Computed values

GaN (gallium mononitride), Fe–Be complex (Fe_Ga–Be_Ga), charge -1, spin 5/2, about C1 symmetry, nucleus: Be with 4 N at 1.82 to 1.84 Å, part of the defect, 3.13 Å from the atom with the most spin / HSE / principal ⁹Be hyperfine value (smallest in size) -0.05 MHz / principal ⁹Be hyperfine value (middle in size) -0.15 MHz / principal ⁹Be hyperfine value (largest in size) -1.17 MHz